Simulation summary

crystal  system  theory  remark  surface stress along the cell's 6.69 Å edge (positive if tensile) [N/m]  surface stress perpendicular to the cell's 6.69 Å edge (positive if tensile) [N/m]  magnitude of the shear surface stress along the cell's 6.69 Å edge [N/m]
a free-standing (-111) film of 5 cation layers cut from monoclinic (P21/c) HfO2  with 1 HCl taken up on each face per 44 Å² cell  r2SCAN+rVV10  not checked against measurements  2.73  2.38  0.55